Calculated properties

We ran r²SCAN on a free-standing [001] NW (diameter 0.48 nm) of tetragonal W2N (ditungsten nitride) (I41/amd) (12 atoms per unit cell, composition W8N4) (remark: magnetic here, unlike the bulk, perhaps spuriously; functionals differ widely on its moments; another spin state competes) and found that its largest atomic magnetic moment is 0.31 μB, its lowest atomic magnetic moment (negative if opposed to the largest) is -0.30 μB and its net sum of the atomic magnetic moments (per 12-atom cell) is 0.01 μB.